First-principles data

crystal, symmetry, case, method, remark, result
α-nickel molybdate, -, "niobium replacing molybdenum (site 1 of 2), site fraction 1/4", r2SCAN+rVV10, -, total spin moment ms of the cell 7 μB; largest on-site spin moment 1.636 μB
TiMnO4, P2/c, "neutral Mn-on-Ti antisite, 24-atom cell", BEEF-vdW, not the ground state, total spin moment ms of the cell 15 μB; largest on-site spin moment 2.737 μB
Rb₂OsF₂Br₄, C2/m, "oxygen replacing fluorine, site fraction 1/8", Hartree-Fock, -, total spin moment ms of the cell 7 μB; largest on-site spin moment 1.391 μB
strontium metasilicate, Pm-3m, "zirconium replacing strontium, site fraction 1/8", PBEsol, "doubtful: the moment doesn't fit the electron count, so bands are partly filled on this k-mesh", total spin moment ms of the cell 1.48 μB; largest on-site spin moment 0.908 μB
LiTiNO, Pmmn, "neutral oxygen vacancy, supercell of 32 atoms", r2SCAN, "doubtful: the moment doesn't fit the electron count, so bands are partly filled on this k-mesh", total spin moment ms of the cell 0.762 μB; largest on-site spin moment 0.059 μB
ScAg₃As₂O₇N, Cm, small pair separation, r2SCAN+rVV10, -, total spin moment ms of the cell 2 μB; largest on-site spin moment 0.817 μB
Mg₂BiAsO₆, Cmcm, "phosphorus replacing oxygen (3-fold site), 4.17% P substitution", BEEF-vdW, -, total spin moment ms of the cell 1 μB; largest on-site spin moment 0.324 μB
rhenium(III) iodide, P2₁/m, "manganese replacing rhenium (7-fold site), site fraction 1/6", rVV10, -, total spin moment ms of the cell 0.000 μB; largest on-site spin moment 1.026 μB
zinc-blende magnesium selenide, -, "chromium replacing magnesium, 12.5% Cr substitution", HSE06, -, total spin moment ms of the cell 4 μB; largest on-site spin moment 3.673 μB
ordered In₀.₅Ga₀.₅MnO₃, R3, "neutral antisite gallium on the manganese sublattice (site 1 of 2), supercell of 40 atoms", r2SCAN, -, total spin moment ms of the cell 28 μB; largest on-site spin moment 4.095 μB
Rb2ScAgF6, Fm-3m, "neutral Rb vacancy, 30-atom cell", PBEsol, doubtful: two programs disagree under PBEsol, total spin moment ms of the cell 0.273 μB
NaLa₂TaO₆, R3, "neutral antisite sodium on the lanthanum sublattice (site 1 of 2), supercell of 30 atoms", LDA, -, total spin moment ms of the cell 2.002 μB
α-silver gallium oxide, R-3m, "chromium replacing gallium, 25% Cr substitution", r2SCAN, -, total spin moment ms of the cell 3 μB
Ca₂Ti₃O₈, C2/m, "scandium replacing calcium, site fraction 1/8", PBEsol, doubtful, total spin moment ms of the cell 0.251 μB; largest on-site spin moment 0.020 μB
BaSi₂TeO₈, C2/m, "aluminum replacing silicon, site fraction 1/6", rMS-RPBEl, -, total spin moment ms of the cell 1 μB; largest on-site spin moment 0.704 μB
wurtz-stannite copper zinc silicon sulfide, -, "bismuth replacing zinc, site fraction 1/4", PBEsol, -, total spin moment ms of the cell 1 μB; largest on-site spin moment 0.247 μB
CaMnF₆, R-3, "copper replacing calcium, site fraction 1/4", PBEsol, doubtful, total spin moment ms of the cell 11 μB; largest on-site spin moment 2.484 μB
Ru₄NiAl₅, P4/mmm, "iron replacing nickel, site fraction 1/4", PBEsol, doubtful, total spin moment ms of the cell 0.951 μB
Cu₂CdGeTe₄, I-42m, "manganese replacing copper, site fraction 1/8", r2SCAN, "doubtful: the moment doesn't fit the electron count, so bands are partly filled on this k-mesh", total spin moment ms of the cell 4.37 μB; largest on-site spin moment 4.386 μB
Na₄TlI₅, Immm, "cadmium replacing sodium (site 1 of 2), site fraction 1/12", r2SCAN, -, total spin moment ms of the cell 1 μB; largest on-site spin moment 0.476 μB
Sn₂CN₂O, Pccn, "bromine replacing oxygen, site fraction 1/8", LDA, -, total spin moment ms of the cell 0.992 μB; largest on-site spin moment 0.325 μB
NaNbO3, Pmc21, "neutral O vacancy (site 1 of 4), 40-atom cell", r2SCAN, doubtful, total spin moment ms of the cell 0.221 μB; largest on-site spin moment 0.021 μB
AgNCO, P2₁/m, "arsenic replacing carbon, site fraction 1/8", rVV10, -, total spin moment ms of the cell 1 μB; largest on-site spin moment 0.286 μB
melilite-type Sr₂CuSi₂O₇, -, "nitrogen replacing oxygen (site 1 of 3), 7.14% N substitution", r2SCAN+D3(BJ), -, total spin moment ms of the cell 3 μB; largest on-site spin moment 0.718 μB